DFT results

Compound; Symmetry; System; Functional; Remark; Substitution energy [eV]
Ba2Bi2O7; Imma; Rb substituting for Ba (site 2 of 2), 1 in 8; GAM; doubtful: it includes the strain energy of another functional's geometry; 4.1
ordered SnS1.5Te0.5; P1; Cl at the Te position (Cl_Te) (site 1 of 2), 1 in 4; DFT (r2SCAN); doubtful: it includes the strain energy of another functional's geometry; -1.3
Al5CoNi2Ru2; P4/mmm; Fe at the Ru position (Fe_Ru), 1 in 8; PET-OMat-S (machine-learned potential); -; 0.7
ZrRuP (zirconium ruthenium phosphide); P31m; As at the P position (As_P) (next to 3 Ru and 6 Zr), 1 in 9; LAK; doubtful: it includes the strain energy of another functional's geometry; 0.8
BaCuP3Si2; P2_1/m; Al at the Si position (Al_Si), 1 in 8; DFT-PBEsol; -; 0.2
CuPtTaZn; F-43m; Fe at the Pt position (Fe_Pt), 1 in 8; DFT (r2SCAN); -; 2.0
In3Al2As4Sb; C2; Mg substituting for Al (next to 4 As), 1 in 6; r²SCAN+SOC; doubtful: it includes the strain energy of another functional's geometry; 0.3
cinnabar-type HgSe; P3221; Ge substituting for Hg, 1 in 12; mBEEF; doubtful: it includes the strain energy of another functional's geometry; 0.8
Pt2Si3; P6_3/mmc; Ge at the Pt position (Ge_Pt), 1 in 12; PET-MAD-S 1.6 (machine-learned potential); -; 2.6
CGe5Si4; Imm2; Ga at the Si position (Ga_Si) (site 1 of 4), 1 in 20; DFT-PBEsol; -; 0.0
Ba2MgSr; P4/mmm; Pb at the Mg position (Pb_Mg), 1 in 8; DFT (r2SCAN); -; -1.6
Au2Pd3Sn2; C2/m; Cd at the Au position (Cd_Au), 1 in 8; r²SCAN+SOC; doubtful: it includes the strain energy of another functional's geometry; -0.2